Task: estimate the HSE06 result for a titanium-site vacancy in tetragonal SrTiO<sub>3</sub> (charge -1, spin 1/2, about C1 symmetry, nucleus: O with 1 O at 1.32 Å and 2 Sr at 2.49 to 2.50 Å, part of the defect and with the most spin) (remark: this charge is never the stable one; the state is in doubt; some of the distortion may be the host's own).
Answer: smallest-magnitude principal value of the ¹⁷O hyperfine tensor 40.4 MHz, intermediate-magnitude principal value of the ¹⁷O hyperfine tensor 43.3 MHz, largest-magnitude principal value of the ¹⁷O hyperfine tensor -226 MHz and A<sub>iso</sub>^core(¹⁷O) 73.6 MHz

Task: estimate the r²SCAN+rVV10 result for SiH(NMe2)3 adsorbed on α-quartz SiO2(0001) with 9.7 geminal silanols per nm² (adsorbed as the whole molecule, 0.70 per square nanometre).
Answer: deformation energy of the surface 0.32 eV, deformation energy of the adsorbate 0.17 eV, E<sub>int</sub> between the deformed adsorbate and surface -1.29 eV and dispersion component of the adsorption energy from the nonlocal correlation functional -0.49 eV

Q: What does ωB97X-D3(BJ) give for gaseous AlF2I?
A: The dipole moment μ is 1.06 D.

Q: What does r²SCAN molecular dynamics give for one impact of a neutral 25 eV F atom on bare W(110) (incident along the normal, aimed at a point 0.1 Å from the highest W atom, on a line that passes 0.10 Å from W at the top and 1.48 Å from W 2.1 Å below the top, slab at 0 K, depths below the host's highest atom, negative above it) (remark: the pseudopotentials make the closest collision's repulsion too high; one trajectory, not a mean)?
A: The PE gain (t = 23.2 fs) is -2.32 eV, the PE gain (t = 63.8 fs) is 4.27 eV and the PE gain (t = 147.8 fs) is 4.21 eV.

Q: What does LAK give for MnP-type PdSi [Pnma] (remark: not checked against measurements)?
A: The ballistic conductance per unit area across the (111) plane is 0.552 ×10¹⁵ S/m² and the mean ballistic G/A, averaged over all planes is 0.549 ×10¹⁵ S/m².

Task: estimate the rev-vdW-DF2 result for the reaction TiCpCl2* → TiCl2* + (Cp)* on Si-terminated C54-TiSi2(111) (remark: this method missed its lab check; the saddle is mainly another motion than the bond's breaking).
Answer: energy barrier for the surface reaction from the adsorbed initial state 1.05 eV

Q: What does ωB97X-D3(BJ) give for gaseous W(CH3CH(CH3)O)Cl5?
A: The dipole moment μ is 5.31 D.

Task: estimate the PBE0-D3(BJ) result for the gas-phase reaction SiH3CH3 → SiHCH3 + H2.
Answer: size of the transition state's single imaginary frequency 1050 1/cm, shortest Si-H distance in the transition state (breaking bond) 1.535 Å, longest Si-H distance in the transition state (breaking bond) 1.661 Å and d(H–H) at the saddle point for the bond being formed 1.094 Å